Q: What does harmonic transition-state theory on rev-vdW-DF2 give for NH3* → NH2* + H* on Cp-precovered Ru(10-15) (1.8 Cp/nm²) (supercell area of 1.69 nm²) (remark: this method missed its lab check on clean surfaces' barriers; any barrier to entering the layer is left out)?
A: The log10 of the reactive sticking probability at 300 °C, assuming no blocking by the layer is -0.3.

Q: What does harmonic transition-state theory on RPBE//rev-vdW-DF2 give for H abstraction from CH3OH* forming CH2OH* and H* on Mo(321) functionalized with 1.8 acac per nm² (1.67 nm² cell, acac: acetylacetonate) (remark: the layer has a lower arrangement that the search missed; any barrier to entering the layer is left out)?
A: The log10 of the reactive sticking probability at 300 °C, assuming no blocking by the layer is -7.5.

Task: estimate the harmonic transition-state theory on r²SCAN+rVV10//rev-vdW-DF2 result for the reaction Rh(CH2CHCHCH2)(Cp)* → Rh(cyclo[CCHCHCHCH])(CH2CHCHCH2)* + H* on Rh(111) precovered with 1.9 (Cp) per nm² (supercell area of 1.57 nm²) (remark: the same calculation in rev-vdW-DF2 missed its lab check on clean surfaces' barriers; the slab's lower magnetic state isn't used; may be too fast, as any rise to the separated fragments isn't counted).
Answer: log10 of the reactive sticking probability at 300 °C, assuming no blocking by the layer 0.0

Q: What does harmonic transition-state theory on RPBE//rev-vdW-DF2 give for the reaction Ir(C2H4)2(acac)* → Ir(C2H4)2* + acac* on Ir(211) precovered with 4.4 Al per nm² (1.82 nm² cell, acac: acetylacetonate) (remark: the barrier may be far too high, as the path may not begin at the reactant's lowest pose; no saddle was found on the path; may be too fast, as any rise to the separated fragments isn't counted)?
A: The log₁₀ of the surface reaction probability per collision from the gas phase at 300 °C is -0.2.